First-principles data

(101̄0)-oriented hexagonal Mg₂V₃O₈ surface (space group P6₃mc) by r²SCAN → E_surf 1.21 J/m²